1. NaLaIn2I6 (space group R3): LDA+U (remark: doubtful) CBM effective mass 4.08 m_0
2. α-silicon nitride (space group P31c, #159), +1.8% shear, axes [0001] and [11-20]: PBEsol CBM effective mass 0.69 m_0; vs measured: Si3N4 (amorphous): electron mass 0.5 m_e (film, approximate value)
3. HfSnS2Se2 (space group P-3m1): LDA CBM effective mass 0.44 m_0
4. Os<sub>2</sub>Sb<sub>2</sub>TeS (space group P-1, #2), uniaxial [010] strain of -3.6%: PBEsol CBM effective mass 0.49 m_0
5. In<sub>4</sub>TeS<sub>3</sub> (space group P2<sub>1</sub>, #4): PBEsol (remark: doubtful: it relaxed to a cell whose proportions differ from the given one's by over 8%) CBM effective mass 0.23 m_0
6. carbon ditelluride (space group Pbcn, #60): r²SCAN (remark: doubtful) CBM effective mass 0.73 m_0
7. Hf<sub>2</sub>SnS<sub>4</sub>Se<sub>2</sub> (space group P3m1, #156): HSE06+D3 CBM effective mass 0.48 m_0
8. CaAl<sub>2</sub>Te<sub>4</sub> (space group I422, #97), under biaxial strain of +1% in the (110) plane: r²SCAN CBM effective mass 0.31 m_0
9. CO2-III (space group Cmce), at 4 GPa: rev-vdW-DF2 CBM effective mass 1.30 m_0
10. Ge<sub>2</sub>H<sub>6</sub>O<sub>2</sub>S (space group Cmcm, #63): MS0 CBM effective mass 0.80 m_0
11. TaIrCuIn (space group F-43m, #216): optPBE-vdW (remark: doubtful: the gap is so narrow that the bands may be inverted) CBM effective mass 1.08 m_0
12. Ba<sub>2</sub>BiTaO<sub>6</sub> (space group R-3, #148): v2-sregTM CBM effective mass 0.52 m_0
13. RbMg<sub>4</sub>Sb<sub>3</sub> (space group P4/mmm, #123), uniaxial [001] strain of +0.5%: r²SCAN CBM effective mass 0.38 m_0
14. BaHOBr (space group P6<sub>3</sub>mc, #186), cell parameters taken from SrHOBr: LDA CBM effective mass 0.34 m_0
15. BaCa<sub>4</sub>Te<sub>3</sub>Se<sub>2</sub> (space group Cm, #8), under biaxial strain of -1.2% in the (010) plane: r²SCAN (remark: doubtful) CBM effective mass 0.39 m_0
16. carbon monoxide (space group Pnma, #62), external pressure of 1 GPa: r2SCAN+D3(BJ) CBM effective mass 1.17 m_0
17. tetragonal LaGeO2Br (space group I4mm): revTPSS CBM effective mass 0.57 m_0
18. antipolar orthorhombic zirconium dioxide: PBEsol CBM effective mass 1.35 m_0
19. HgN<sub>6</sub> (space group P2<sub>1</sub>/c, #14): r2SCAN+D3(BJ) (remark: doubtful) CBM effective mass 6.16 m_0
20. InAl<sub>4</sub>As<sub>4</sub>Sb (space group I-4m2, #119): r²SCAN CBM effective mass 0.14 m_0
21. ZrPtPb (space group F-43m): r²SCAN CBM effective mass 0.80 m_0
22. zirconium germanate (space group C2/m, #12): r²SCAN (remark: doubtful) CBM effective mass 0.58 m_0
23. Ba<sub>2</sub>LaSbO<sub>6</sub> (space group Fm-3m, #225), cell parameters taken from Ba<sub>2</sub>DySbO<sub>6</sub>: HSE06 CBM effective mass 0.52 m_0
24. ZnAlSbSe (space group R3m): r²SCAN CBM effective mass 0.13 m_0
25. SiSn (space group I-4, #82): vdW-DF CBM effective mass 0.13 m_0
26. C<sub>3</sub>H<sub>6</sub>N<sub>10</sub>O<sub>3</sub> (space group P1, #1), external pressure of 2 GPa: mBEEF (remark: doubtful) CBM effective mass 5.24 m_0
27. Li<sub>2</sub>InBiCl<sub>6</sub> (space group R-3, #148): r²SCAN CBM effective mass 0.83 m_0
28. C<sub>6</sub>HF<sub>5</sub>O (space group Cc, #9): HSE06+D3(BJ) CBM effective mass 0.64 m_0
29. Ag<sub>2</sub>ScGaS<sub>4</sub> (space group I-42m, #121): PBEsol CBM effective mass 0.88 m_0
30. Ba3As2S8 (space group P-3m1): HLE16 CBM effective mass 0.55 m_0
31. K2BiSbO4 (space group C2): PBEsol CBM effective mass 0.63 m_0
32. Cs2PdO2 (space group Immm): r²SCAN CBM effective mass 1.25 m_0